Relaxed structures from a DFT study of an ordered monolayer of the carboxylic acid C7H5F9O2 (R-COOH → RCOO* + H*, R = 1H,1H,2H,2H-perfluorohexyl, H* on a surface anion) on bare monoclinic ZrO2(-111)

They can include metastable forms, forms that only their symmetry keeps from distorting, and reference structures, such as a clean host or a free molecule. Many lattices were held, and may come from another functional. Learned potentials proposed many of the starting structures, and made any amorphous part.

A slab (21 C, 27 F, 15 H, 54 O and 24 Zr atoms), relaxed in rev-vdW-DF2 with the first 24 atoms held:
141
Lattice="-11.9703 0 0 -0.6695 -7.4099 0 0 0 36" pbc="T T F"
O -4.637 -4.178 1
O -10.288 -0.473 1
O -1.958 -6.968 1.446
O -7.608 -3.263 1.446
O -8.204 -6.878 1.537
O -1.884 -3.173 1.537
O -4.408 -6.751 1.926
Zr -3.112 -5.063 1.899
O -10.058 -3.046 1.926
Zr -8.762 -1.358 1.899
O -10.84 -5.383 2.142
O -4.52 -1.678 2.142
Zr -8.808 -4.81 2.155
Zr -2.488 -1.106 2.155
Zr -6.333 -7.282 2.431
Zr -12.051 -7.057 2.428
Zr -11.983 -3.577 2.431
Zr -5.731 -3.352 2.428
O -6.763 -5.267 2.948
O -0.444 -1.562 2.948
O -1.232 -5.153 3.149
O -6.882 -1.448 3.149
O -4.047 -4.312 3.498
O -9.697 -0.607 3.498
O -8.875 -4.434 4.141
O -2.553 -0.752 4.148
O -5.937 -7.214 4.524
O -11.597 -3.494 4.532
O -12.395 -7.098 4.747
O -6.068 -3.394 4.761
Zr -7.106 -5.338 5.076
Zr -0.78 -1.63 5.077
O -8.397 -6.942 5.202
Zr -0.939 -5.099 5.327
O -2.067 -3.252 5.259
Zr -6.591 -1.394 5.314
Zr -4.03 -3.868 5.519
Zr -9.685 -0.124 5.496
O -2.892 -5.7 5.575
O -8.539 -1.97 5.606
Zr -4.171 -7.268 5.792
Zr -9.826 -3.554 5.786
O -10.86 -5.525 6.093
O -4.493 -1.842 6.103
O -5.352 -5.449 6.307
O -10.972 -1.708 6.318
O -8.131 -4.496 6.669
O -1.775 -0.783 6.672
O -6.52 -0.873 7.343
O -0.947 -4.677 7.419
O -3.686 -3.907 7.711
O -9.35 -0.033 7.683
O -4.449 -7.28 7.949
O -10.229 -3.658 7.914
Zr -4.867 -1.949 8.196
Zr -11.154 -5.632 8.254
O -6.126 -3.52 8.373
O -12.439 -7.229 8.498
Zr -5.041 -5.35 8.516
Zr -10.56 -1.628 8.49
Zr -8.145 -4.1 8.706
Zr -1.76 -0.454 8.728
O -6.94 -5.958 8.772
O -0.553 -2.223 8.771
Zr -1.888 -3.733 8.99
O -8.554 -2.095 9.01
Zr -7.614 -0.106 8.961
O -3.078 -2.006 9.17
O -9.399 -5.657 9.382
O -2.97 -5.749 9.534
O -12.218 -4.816 9.932
O -5.892 -1.111 9.913
H -3.022 -5.84 10.51
H -6.248 -1.743 10.567
O -10.423 -0.933 10.62
O -5.197 -4.846 10.656
H -11.973 -4.572 10.842
O -7.299 -4.014 10.842
O -1.619 -0.761 10.944
O -8.283 -0.344 11.07
O -1.821 -3.023 11.166
C -6.167 -4.323 11.32
C -9.525 -0.413 11.364
C -1.75 -1.836 11.631
H -9.654 -5.411 11.749
C -10.627 -7.139 12.648
H -11.715 -6.986 12.606
C -9.861 -5.802 12.761
C -5.887 -4.06 12.785
H -6.435 -1.937 12.785
H -4.801 -3.936 12.911
H -2.842 -6.971 13.037
F -11.915 -4.612 13.058
F -10.019 -3.469 13.099
C -1.753 -1.695 13.14
H -8.881 -5.942 13.243
H -6.163 -4.978 13.339
H -7.744 -3.029 13.278
C -6.66 -2.862 13.344
H -0.688 -1.659 13.433
C -10.59 -4.681 13.47
H -9.745 -0.388 13.506
H -2.175 -2.604 13.59
H -3.559 -0.547 13.58
C -2.465 -0.434 13.642
C -6.274 -2.63 14.788
F -6.737 -0.304 14.826
F -4.924 -2.324 14.87
F -3.197 -5.23 14.991
C -10.553 -4.753 15.023
F -1.393 -7.263 15.132
C -2.077 -0.146 15.077
F -11.208 -2.468 15.291
F -8.401 -1.696 15.287
F -10.94 -6.012 15.392
F -9.246 -4.578 15.405
F -6.473 -3.776 15.527
C -7.06 -1.474 15.478
F -4.859 -6.576 15.57
F -0.775 -4.042 15.587
C -3.512 -6.356 15.716
C -11.437 -3.723 15.791
F -2.281 -1.251 15.877
C -6.812 -1.292 17.011
F -7.645 -6.304 17.135
C -3.226 -6.095 17.232
F -3.39 -3.689 17.193
F -5.471 -1.202 17.244
C -11.195 -3.652 17.335
F -1.877 -6.031 17.432
F -8.821 -0.05 17.449
F -10.002 -3.081 17.604
F -7.301 -2.385 17.664
C -7.484 -0.034 17.651
F -5.19 -4.823 17.76
C -3.842 -4.79 17.832
F -11.224 -4.886 17.885
F -12.171 -2.901 17.889
F -3.729 -7.138 17.956
F -7.246 -0.048 18.981
F -3.482 -4.707 19.134

A slab (21 C, 27 F, 15 H, 54 O and 24 Zr atoms), relaxed in rev-vdW-DF2 with the first 24 atoms held:
141
Lattice="6.9894 11.1149 0 -5.6504 3.705 0 0 0 36" pbc="T T F"
O -3.968 3.232 1
O 2.352 6.937 1
O -0.619 7.852 1.446
O 5.701 11.557 1.446
O -1.214 4.237 1.537
O -0.545 11.647 1.537
Zr -2.443 2.347 1.899
O 2.582 4.364 1.926
Zr -1.773 9.757 1.899
O 3.251 11.774 1.926
O -3.85 5.732 2.142
O 2.47 9.437 2.142
Zr -1.819 6.304 2.155
Zr 4.501 10.009 2.155
Zr 0.657 3.833 2.431
Zr -5.062 4.058 2.428
Zr 1.258 7.763 2.428
Zr 1.326 11.243 2.431
O 0.226 5.848 2.948
O 0.895 13.258 2.948
O -0.562 2.257 3.149
O 0.108 9.667 3.149
O -3.377 3.098 3.498
O 2.943 6.803 3.498
O -1.889 6.668 4.143
O 4.438 10.368 4.149
O 1.051 3.909 4.521
O 1.718 11.319 4.537
O -5.398 4.024 4.751
O 0.917 7.716 4.756
Zr -0.111 5.776 5.07
Zr 0.558 13.192 5.084
O -1.397 4.169 5.222
Zr -0.267 2.314 5.321
O 4.92 7.87 5.252
Zr 0.401 9.716 5.321
Zr -3.36 3.577 5.495
Zr 2.96 7.248 5.512
O -2.22 1.734 5.594
O -1.551 9.123 5.577
Zr -2.839 7.554 5.785
Zr 3.496 11.267 5.794
O -3.842 5.594 6.104
O 2.477 9.266 6.091
O 1.642 5.67 6.314
O 2.338 13.114 6.311
O -1.133 6.616 6.664
O 5.222 10.359 6.679
O -0.213 2.774 7.371
O 0.395 10.15 7.392
O -3.034 3.649 7.674
O 3.299 7.229 7.718
O 3.091 11.161 7.906
O -3.123 7.53 7.957
Zr -4.177 5.477 8.246
Zr 2.149 9.158 8.197
O 0.843 7.583 8.402
Zr 1.952 5.779 8.523
Zr 2.748 13.18 8.486
O -5.412 3.897 8.579
O 0.035 5.153 8.715
Zr -1.129 6.935 8.705
Zr 5.199 10.717 8.738
O 0.797 12.591 8.743
O -2.22 1.598 9.042
Zr -1.309 3.572 8.965
Zr -0.526 11.108 8.984
O 3.91 9.123 9.222
O -2.399 5.425 9.347
O -1.651 9.088 9.513
O 0.459 2.692 9.93
O 1.11 9.95 9.91
H -1.647 8.987 10.489
O 2.895 13.729 10.645
H 0.249 2.135 10.702
O 1.725 6.222 10.68
H 1.498 10.388 10.688
O -0.4 6.99 10.836
O 5.41 10.333 10.995
O -1.995 3.355 11.071
O -0.373 11.762 11.147
C 0.724 6.682 11.341
C -3.167 3.014 11.43
C 5.282 9.242 11.642
H -4.657 5.022 12.678
H -2.896 5.276 12.847
C 0.901 6.824 12.837
C -3.497 3.175 12.892
H 1.975 6.838 13.07
H -0.87 8.068 13.099
H 0.657 8.983 13.058
H 2.605 13.695 13.148
C -3.747 4.665 13.188
C 5.132 9.29 13.151
H 3.838 11.044 13.239
H 0.486 5.903 13.29
C 0.184 8.052 13.411
H 4.391 8.523 13.429
H -2.639 2.832 13.489
H 5.548 11.39 13.586
H 0.435 12.65 13.591
C 4.746 10.652 13.728
F 0.208 2.983 14.552
F -3.274 7.135 14.59
C -3.93 4.858 14.679
C 0.228 8.021 14.927
C 1.407 2.613 15.116
F -4.966 4.059 15.123
F -1.553 9.581 15.094
F 0.521 10.358 15.229
C 4.46 10.506 15.213
F -2.792 4.459 15.345
F -0.53 6.962 15.392
F 1.518 7.814 15.36
F 3.416 9.62 15.397
F 2.858 12.234 15.393
F -1.99 1.668 15.621
C -0.302 9.323 15.602
F 5.554 9.976 15.86
C 4.061 11.831 15.927
F 1.594 5.225 16.508
C 1.343 2.844 16.664
F -0.441 4.442 16.795
C 0.859 4.261 17.107
F 0.492 1.936 17.225
F -3.061 6.358 17.179
C -0.393 9.296 17.163
F 3.687 7.404 17.344
F -1.323 8.371 17.532
C 3.923 11.772 17.482
F 0.819 8.931 17.673
F 0.161 11.579 17.673
F 2.246 13.498 17.688
C -0.797 10.645 17.844
F 3.033 10.791 17.809
F -2.646 2.969 17.979
F 5.138 11.469 18.026
C 3.441 13.096 18.167
F 1.004 4.372 18.445
F -0.951 10.424 19.169
F 3.321 12.866 19.494

A slab (48 O and 24 Zr atoms), relaxed in rev-vdW-DF2 with the first 24 atoms held:
72
Lattice="6.9894 11.1149 0 -5.6504 3.705 0 0 0 36" pbc="T T F"
O -3.968 3.232 1
O 2.352 6.937 1
O -0.619 7.852 1.446
O 5.701 11.557 1.446
O -1.214 4.237 1.537
O -0.545 11.647 1.537
Zr -2.443 2.347 1.899
O 2.582 4.364 1.926
Zr -1.773 9.757 1.899
O 3.251 11.774 1.926
O -3.85 5.732 2.142
O 2.47 9.437 2.142
Zr -1.819 6.304 2.155
Zr 4.501 10.009 2.155
Zr 0.657 3.833 2.431
Zr -5.062 4.058 2.428
Zr 1.258 7.763 2.428
Zr 1.326 11.243 2.431
O 0.226 5.848 2.948
O 0.895 13.258 2.948
O -0.562 2.257 3.149
O 0.108 9.667 3.149
O -3.377 3.098 3.498
O 2.943 6.803 3.498
O -1.878 6.667 4.15
O 4.442 10.372 4.149
O 1.048 3.924 4.521
O 1.717 11.334 4.52
O -5.412 4.006 4.752
O 0.909 7.712 4.752
Zr -0.111 5.775 5.061
Zr 0.558 13.185 5.06
O -1.405 4.177 5.207
O 4.915 7.882 5.206
Zr -0.274 2.296 5.306
Zr 0.395 9.707 5.306
Zr -3.359 3.605 5.535
Zr 2.961 7.31 5.535
O -2.229 1.722 5.631
O -1.559 9.132 5.631
Zr -2.852 7.533 5.782
Zr 3.468 11.238 5.782
O -3.875 5.597 6.091
O 2.444 9.303 6.09
O 1.64 5.681 6.324
O 2.31 13.09 6.324
O -1.089 6.635 6.699
O 5.231 10.341 6.698
O -0.254 2.819 7.339
O 0.416 10.23 7.339
O -3.064 3.646 7.686
O 3.255 7.352 7.685
O -3.189 7.46 7.893
O 3.131 11.165 7.893
Zr -4.22 5.549 8.412
Zr 2.03 5.773 8.412
Zr 2.1 9.254 8.412
Zr 2.7 13.183 8.412
O -5.44 3.876 8.675
Zr -1.148 7.005 8.692
O 0.88 7.581 8.676
Zr 5.172 10.71 8.692
O 0.11 5.243 8.948
Zr -1.193 3.551 8.956
Zr -0.524 10.962 8.955
O 0.781 12.654 8.952
O -2.421 1.663 9.321
O -1.752 9.074 9.321
O -2.347 5.453 9.412
O 3.973 9.158 9.412
O 0.336 2.655 9.857
O 1.007 10.068 9.857

A slab (21 C, 27 F, 15 H, 54 O and 24 Zr atoms), relaxed in rev-vdW-DF2 with the first 24 atoms held:
141
Lattice="6.9894 11.1149 0 -5.6504 3.705 0 0 0 36" pbc="T T F"
O -3.968 3.232 1
O 2.352 6.937 1
O -0.619 7.852 1.446
O 5.701 11.557 1.446
O -1.214 4.237 1.537
O -0.545 11.647 1.537
Zr -2.443 2.347 1.899
O 2.582 4.364 1.926
Zr -1.773 9.757 1.899
O 3.251 11.774 1.926
O -3.85 5.732 2.142
O 2.47 9.437 2.142
Zr -1.819 6.304 2.155
Zr 4.501 10.009 2.155
Zr 0.657 3.833 2.431
Zr -5.062 4.058 2.428
Zr 1.258 7.763 2.428
Zr 1.326 11.243 2.431
O 0.226 5.848 2.948
O 0.895 13.258 2.948
O -0.562 2.257 3.149
O 0.108 9.667 3.149
O -3.377 3.098 3.498
O 2.943 6.803 3.498
O -1.89 6.665 4.14
O 4.436 10.366 4.149
O 1.049 3.907 4.521
O 1.717 11.317 4.537
O -5.397 4.023 4.752
O 0.917 7.717 4.752
Zr -0.112 5.775 5.068
Zr 0.559 13.192 5.085
O -1.396 4.167 5.232
Zr -0.267 2.313 5.326
O 4.92 7.869 5.256
Zr 0.4 9.715 5.318
Zr -3.362 3.573 5.502
Zr 2.958 7.249 5.512
O -2.22 1.732 5.591
O -1.554 9.124 5.569
Zr -2.841 7.556 5.782
Zr 3.494 11.268 5.798
O -3.841 5.592 6.107
O 2.474 9.265 6.096
O 1.639 5.672 6.312
O 2.338 13.111 6.316
O -1.129 6.629 6.653
O 5.221 10.358 6.676
O -0.218 2.759 7.381
O 0.388 10.14 7.391
O -3.035 3.64 7.681
O 3.292 7.223 7.718
O -3.124 7.533 7.948
O 3.089 11.162 7.909
Zr 2.145 9.158 8.2
Zr -4.18 5.471 8.25
O 0.843 7.582 8.419
Zr 1.941 5.773 8.527
Zr 2.75 13.176 8.511
O -5.407 3.885 8.578
O 0.024 5.155 8.688
Zr -1.138 6.932 8.691
Zr 5.205 10.721 8.734
O 0.798 12.576 8.739
Zr -1.308 3.565 8.979
Zr -0.533 11.104 8.972
O -2.221 1.598 9.05
O 3.908 9.122 9.213
O -2.402 5.426 9.338
O -1.66 9.091 9.515
O 0.475 2.713 9.919
O 1.097 9.95 9.919
H -1.617 8.959 10.486
O 1.69 6.197 10.703
H 1.479 10.385 10.702
O 2.904 13.743 10.697
H 0.396 2.335 10.812
O -0.435 6.979 10.817
O 5.463 10.324 10.931
O -1.993 3.412 11.082
O -0.434 11.768 11.153
C 0.687 6.69 11.333
C -3.193 3.175 11.436
C 5.225 9.264 11.596
H -4.555 4.257 12.628
C -3.629 3.682 12.802
C 0.866 7.035 12.796
H 1.326 8.042 12.8
H 2.619 5.754 13.004
H 3.992 10.166 13.038
F 0.69 4.012 13.096
C 4.863 9.49 13.052
H -2.865 4.374 13.186
H 4.089 7.476 13.184
H -0.124 7.146 13.258
H 2.525 12.858 13.382
H 5.66 10.08 13.528
C 1.761 6.096 13.604
F 0.998 10.871 13.678
F -1.896 1.417 13.756
C -3.964 2.607 13.848
C 4.51 8.239 13.853
C 1.036 4.87 14.124
F -2.706 7.208 14.435
H 2.146 6.63 14.482
C -2.746 2.107 14.605
H 3.769 8.491 14.624
C 0.04 11.337 14.573
H 2.336 14.144 14.593
F -0.137 5.236 14.747
F -0.861 9.165 14.67
F 0.726 2.031 15.141
F -2.025 3.157 15.123
C 1.918 4.074 15.146
F 3.269 11.171 15.264
F 0.654 12.285 15.361
C -0.365 10.149 15.493
F 1.693 8.961 15.577
C 3.866 12.288 15.802
C 1.231 2.976 15.994
F 2.442 4.969 16.048
F 6.006 11.252 16.005
F 4.285 6.883 16.321
C 0.729 9.504 16.393
F -2.386 5.461 16.455
F -0.291 7.342 16.627
F 2.958 12.951 16.583
F 0.225 3.545 16.712
C 4.999 11.797 16.753
C -3.503 5.945 17.032
F 4.17 9.573 17.225
F 1.288 10.459 17.184
C 0.253 8.353 17.338
F -1.514 1.743 17.458
F -4.2 4.91 17.559
C 4.593 10.717 17.812
F -3.152 6.78 18.035
F 1.335 7.88 18
F -0.646 8.799 18.238
F 5.685 10.43 18.557
F 3.621 11.179 18.625

A slab (7 C, 9 F, 5 H, 26 O and 12 Zr atoms), relaxed in rev-vdW-DF2 with the first 12 atoms held:
59
Lattice="6.3199 3.705 0 -5.6504 3.705 0 0 0 36" pbc="T T F"
O -3.968 3.232 1
O 5.032 4.147 1.446
O -1.214 4.237 1.537
Zr -2.443 2.347 1.899
O 2.582 4.364 1.926
O 1.8 2.027 2.142
Zr 3.832 2.599 2.155
Zr 0.589 0.353 2.428
Zr 0.657 3.833 2.431
O 0.226 5.848 2.948
O -0.562 2.257 3.149
O -3.377 3.098 3.498
O 3.768 2.964 4.141
O 1.047 3.917 4.526
O 0.243 0.312 4.754
Zr -0.098 5.777 5.055
O -1.397 4.167 5.227
Zr -0.274 2.312 5.347
Zr -3.361 3.574 5.515
O -2.222 1.723 5.619
Zr 2.791 3.859 5.773
O 1.799 1.873 6.091
O 1.653 5.701 6.324
O 4.532 2.914 6.643
O -0.216 2.806 7.397
O -3.001 3.648 7.711
O 2.439 3.756 7.878
Zr 1.512 1.777 8.262
O 0.229 0.177 8.485
Zr 2.07 5.76 8.528
Zr 4.548 3.301 8.604
O 0.124 5.196 8.944
Zr -1.26 3.616 9.015
O -2.225 1.554 9.116
O -2.347 5.486 9.355
O 0.484 2.643 9.935
O -4.048 2.744 10.616
H 0.372 2.178 10.784
O -1.933 3.308 11.14
C -3.04 2.75 11.41
H 2.167 3.991 11.85
H 1.053 5.121 12.642
C 2.053 4.664 12.717
C 3.154 5.73 12.731
H -2.184 1.577 12.949
F 1.13 1.944 12.903
H -3.345 2.771 13.523
C 2.114 3.827 13.975
C 1.032 2.709 14.051
F 3.344 3.197 14.081
F -0.201 3.302 14.06
F 6.119 3.706 14.263
F 1.971 4.624 15.094
F -3.384 4.683 15.142
C 1.129 1.729 15.267
C -0.061 0.725 15.405
F -1.218 1.369 15.659
F 1.194 2.44 16.427
F -5.454 3.582 16.421

A slab (7 C, 9 F, 5 H, 26 O and 12 Zr atoms), relaxed in rev-vdW-DF2 with the first 12 atoms held:
59
Lattice="6.3199 3.705 0 -5.6504 3.705 0 0 0 36" pbc="T T F"
O -3.968 3.232 1
O 5.032 4.147 1.446
O -1.214 4.237 1.537
Zr -2.443 2.347 1.899
O 2.582 4.364 1.926
O 1.8 2.027 2.142
Zr 3.832 2.599 2.155
Zr 0.589 0.353 2.428
Zr 0.657 3.833 2.431
O 0.226 5.848 2.948
O -0.562 2.257 3.149
O -3.377 3.098 3.498
O 3.772 2.982 4.148
O 1.052 3.916 4.527
O 0.245 0.311 4.749
Zr -0.117 5.781 5.09
O -1.408 4.169 5.193
Zr -0.268 2.312 5.302
Zr -3.366 3.574 5.5
O -2.213 1.731 5.623
Zr 2.822 3.852 5.801
O 1.795 1.891 6.085
O 1.662 5.685 6.317
O 4.51 2.889 6.699
O -0.216 2.855 7.346
O -3.013 3.673 7.657
O 2.461 3.77 7.956
Zr 1.524 1.788 8.225
O 0.187 0.237 8.316
Zr 2.026 5.802 8.498
Zr 4.544 3.34 8.763
Zr -1.263 3.588 8.891
O 0.118 5.172 8.873
O -2.279 1.696 9.182
O -2.375 5.415 9.39
O 0.406 2.593 9.951
H 0.906 3.2 10.53
O -4.378 2.896 10.56
O 5.397 3.413 10.81
C 0.957 7.139 11.189
H 2.26 1.557 11.563
F -1.711 3.555 11.888
C 0.596 0.457 12.476
C -3.675 4.828 12.535
H -0.181 1.222 12.595
C -2.506 3.952 12.968
F 0.633 4.215 13.171
H 1.914 1.954 13.253
H -5.183 3.454 13.31
F -1.312 5.959 13.442
F -2.908 2.793 13.591
C -1.563 4.713 13.956
C -0.184 4.055 14.262
F -0.347 2.717 14.494
F -2.24 4.868 15.141
F 0.66 5.982 15.433
F 1.834 4.123 15.505
C 0.579 4.632 15.499
F -0.032 4.286 16.649

A slab (7 C, 9 F, 5 H, 26 O and 12 Zr atoms), relaxed in rev-vdW-DF2 with the first 12 atoms held:
59
Lattice="6.3199 3.705 0 -5.6504 3.705 0 0 0 36" pbc="T T F"
O -3.968 3.232 1
O 5.032 4.147 1.446
O -1.214 4.237 1.537
Zr -2.443 2.347 1.899
O 2.582 4.364 1.926
O 1.8 2.027 2.142
Zr 3.832 2.599 2.155
Zr 0.589 0.353 2.428
Zr 0.657 3.833 2.431
O 0.226 5.848 2.948
O -0.562 2.257 3.149
O -3.377 3.098 3.498
O 3.77 2.971 4.14
O 1.048 3.919 4.524
O 0.242 0.312 4.753
Zr -0.101 5.778 5.058
O -1.4 4.167 5.212
Zr -0.274 2.314 5.34
Zr -3.362 3.576 5.514
O -2.218 1.723 5.628
Zr 2.79 3.86 5.774
O 1.799 1.877 6.085
O 1.655 5.7 6.325
O 4.515 2.897 6.647
O -0.202 2.838 7.385
O -2.993 3.656 7.702
O 2.438 3.768 7.884
Zr 1.509 1.782 8.254
O 0.214 0.19 8.397
Zr 2.075 5.775 8.526
Zr 4.543 3.318 8.606
Zr -1.248 3.626 8.999
O 0.14 5.215 8.985
O -2.234 1.566 9.139
O -2.35 5.494 9.342
O 0.45 2.593 9.945
O -4.063 3.007 10.542
H 0.179 2.056 10.713
O -1.922 3.456 11.116
C -3.157 3.335 11.387
H 2.154 2.067 11.987
C -3.618 3.713 12.773
H -4.671 3.425 12.876
C 2.211 1.536 12.953
F 1.08 4.319 13.034
F -0.116 1.915 13.215
H -2.461 5.473 13.392
H -3.024 3.174 13.525
C 1.115 2.083 13.837
C 1.26 3.594 14.184
F -0.191 6.305 14.37
F 2.541 3.813 14.627
F 1.055 1.391 15.031
F -1 3.757 14.976
C 0.283 4.128 15.284
C 0.277 5.676 15.478
F 1.523 6.12 15.746
F 0.623 3.583 16.485
F -0.532 5.987 16.512
